Simulation summary

Formula  Symmetry  Case  Method  Theoretical band gap [eV]
BeCdSe<sub>2</sub>(100) surface  Pna2<sub>1</sub>  6.7 Å thin film  HISS  3.40
FeIr<sub>2</sub>Ni<sub>8</sub>(110) surface  C2/m  10.3 Å thin film  vdW-DF  0.00
BaPd2Al5  Immm  -  r2SCAN+SOC  0.00
Ag3Cu2Al2  R3m  -  DFT-r2SCAN  0.00